Simulation summary

| formula | space group | case | theory | work function [eV] |
|---|---|---|---|---|
| Hf2GaN | R-3m | (11-20) surface, 7.9 Å film | r2SCAN | 3.50 |
| YGeS | P4/nmm | (101) surface, 10.3 Å film | r2SCAN | 4.33 |